{"compound": "anti-B-sesquioxide-type Mg3N2", "space_group": "C2/m", "system": "(100) surface, 15.3 Å film", "method": "HISS", "electron affinity χ [eV]": 2.83}
{"compound": "ZnInAsTe (11-20) surface", "space_group": "No. 160", "system": "4.3 Å slab", "method": "DFT-LDA", "electron affinity χ [eV]": 3.62}
{"compound": "MgCd2ZnSe4 (11-20) surface", "space_group": "No. 156", "system": "6.3 Å slab", "method": "r2SCAN+D3(BJ)", "electron affinity χ [eV]": 3.66}
{"compound": "SrLaAgSe3 (100) surface", "space_group": "No. 11", "system": "22.9 Å slab", "method": "HISS+SOC", "electron affinity χ [eV]": 3.76}
{"compound": "Mg2Zn3S4Se (100) surface", "space_group": "No. 44", "system": "7.8 Å slab", "method": "hybrid DFT (HSE06)", "electron affinity χ [eV]": 3.15}
{"compound": "CoAsO4 (110) surface", "space_group": "No. 74", "system": "10.0 Å slab", "method": "DFT (PBEsol)", "electron affinity χ [eV]": 5.30}
{"compound": "In4AlP3Sb2 (100) surface", "space_group": "No. 119", "system": "4.3 Å slab", "method": "BEEF-vdW", "electron affinity χ [eV]": 4.00}
{"compound": "In2TeS4 (100) surface", "space_group": "No. 87", "system": "14.5 Å slab", "method": "hybrid DFT (HSE06)", "electron affinity χ [eV]": 4.36}
{"compound": "YSeO3F (010) surface", "space_group": "No. 11", "system": "7.0 Å slab", "method": "hybrid DFT (HSE06)", "electron affinity χ [eV]": 1.76}
{"compound": "Mg2SeI2", "space_group": "R-3m", "system": "sheet, 1 layer", "method": "HSE06+D3", "electron affinity χ [eV]": 3.24}
{"compound": "Ra2PbTeO6", "space_group": "Fm-3m", "system": "(110) surface, 9.2 Å film", "method": "r2SCAN+rVV10", "electron affinity χ [eV]": 3.67}
{"compound": "Cd4AsSe2I (100) surface", "space_group": "No. 121", "system": "15.6 Å slab", "method": "DFT (r2SCAN)", "electron affinity χ [eV]": 3.93}
{"compound": "AcZnPO (100) surface", "space_group": "No. 129", "system": "14.3 Å slab", "method": "DFT (PBEsol)", "electron affinity χ [eV]": 2.96}
{"compound": "ZrTaN3 (100) surface", "space_group": "No. 62", "system": "11.4 Å slab", "method": "DFT-LDA", "electron affinity χ [eV]": 5.29}
{"compound": "LaOAt", "system": "neutral O vacancy defect in a sheet, cell size N_atoms = 24", "method": "DFT (r2SCAN)", "electron affinity χ [eV]": 2.66}
{"compound": "FeSeO4", "space_group": "Pmn21", "system": "(100) surface, 11.9 Å film", "method": "EV93", "remark": "not the ground state", "electron affinity χ [eV]": 4.47}
{"compound": "MnS2", "space_group": "No. 166", "system": "two-dimensional structure, thickness of 4 layers", "method": "hybrid DFT (HSE06)", "remark": "doubtful", "electron affinity χ [eV]": 5.55}
{"compound": "Cs2TeO2F4 (010) surface", "space_group": "No. 12", "system": "12.5 Å slab", "method": "DFT (r2SCAN)", "electron affinity χ [eV]": 2.56}
{"compound": "Mg8SiSn3 (111) surface", "space_group": "No. 221", "system": "11.5 Å slab", "method": "DFT (r2SCAN)", "electron affinity χ [eV]": 2.85}
{"compound": "Ga6Te4SeS", "system": "neutral S-on-Te antisite (site 4 of 4) in a sheet, 60-atom cell", "method": "DFT-LDA", "remark": "doubtful", "electron affinity χ [eV]": 4.04}
{"compound": "Mg2Al2Se5", "space_group": "No. 164", "system": "two-dimensional structure, number of layers: 1", "method": "HSE12s", "electron affinity χ [eV]": 3.11}
{"compound": "KMnO4", "space_group": "Pnma", "system": "(001) surface, 7.4 Å film", "method": "DFT (PBEsol)", "electron affinity χ [eV]": 5.53}
{"compound": "scheelite CaWO4 (101) surface", "system": "9.5 Å slab", "method": "DFT (PBEsol)", "electron affinity χ [eV]": 1.84}
{"compound": "FrTl2Cl3 (100) surface", "space_group": "No. 139", "system": "9.4 Å slab", "method": "rev-vdW-DF2", "electron affinity χ [eV]": 2.19}